BiGaMg2Te2 (space group P63/mmc) by optB86b-vdW -> magnetic moment per atom 0.00 μB/atom
Br2Na6OS (space group Fm-3m) by r2SCAN -> magnetic moment per atom 0.00 μB/atom